When Ti2Co2Ag intermetallic (P4/mbm, no. 127) (on the lattice of Hf2Co2Ag) is calculated with r2SCAN meta-GGA, the bulk elastic modulus is 74 GPa.